First-principles data

Calculations on an Al atom (bonded to 3 O, and to O of the surface) of intact adsorbed Al(OiPr)3 on hydroxylated α-Al2O3(0001), with 15.3 bridging OH per nm² (coverage 0.73 per nm²) with r²SCAN+rVV10 yield a minimum bond distance r_min(Al–O) of 1.73 angstrom, an Al-O bond length (max) of 1.74 angstrom, an aluminum–oxygen bond distance to the surface of 1.83 angstrom and a z coordinate relative to the highest non-hydrogen atom of the slab without adsorbate of 1.9 angstrom.